DFT results

We ran DFT-HSE06 on Fe_W–V_Se complex in free-standing monolayer 2H-WSe<sub>2</sub> (remark: such sites, shapes and spins missed their lab check) and found that its nearest-neighbour Fe–Se distance in charge state +1 is 2.42 angstrom, its Bader charge of the Fe atom in charge state +1 is 0.72 e, its nearest-neighbour Fe–Se distance in charge state 0 is 2.41 angstrom, its Bader charge of the Fe atom in charge state 0 is 0.88 e, its total spin magnetisation (q = -1) is 3 μB and its nearest-neighbour Fe–Se distance in charge state -1 is 2.43 angstrom.